DFT results

r²SCAN+rVV10 run on Ru(0001) whose terrace holds 6.0 Cl atoms per nm², etch step *RuCl3 + *Cl → RuCl4(g) (the Ru is an adatom, and takes Cl from the terrace), simulation cell with a 1.01 nm² cross-section parallel to the surface (remark: not checked against measurements; a structure isn't fully relaxed; the open-shell product is less sure) finished: reaction energy (to the separated products) = 4.52 eV, desorption energy of the gaseous product = 5.00 eV
r²SCAN+rVV10//rev-vdW-DF2 run on elementary step SiI* + * → I* + Si* on Mo(110) with 16.9 Si/nm² pre-adsorbed, 1.12 nm² of surface per periodic cell (remark: not checked against measurements; the surface itself rearranges) finished: reaction energy (each species adsorbed separately) = 0.12 eV
r²SCAN+rVV10 run on methylated amorphous SiO2 with 2.8 Si-CH3/nm² and 1.4 OH/nm² (model of SiOCH), reaction O-H* + Mo(NtBu)2(NMe2)2 → O-Mo(NtBu)(NHtBu)(NMe2)2* (Mo(NtBu)2(NMe2)2 = bis(tert-butylimido)bis(dimethylamido)molybdenum), cell footprint 1.45 nm² (remark: not checked against measurements; one patch of a glass that a learned potential made; the slab may have a lower form) finished: reaction energy (from the separated reactants to the adsorbed products) = -1.32 eV
RPBE//r²SCAN+rVV10 run on Ir(111) surface, no adsorbates or surface termination groups, reaction ZnEt2 → ZnEt* + Et* (dissociative adsorption), cell cross-section 1.02 nm² parallel to the surface (remark: not checked against measurements) finished: reaction energy (from the separated reactants to the product) = -1.08 eV, reaction energy (from the separated reactants to the product, at the best site found) = -1.15 eV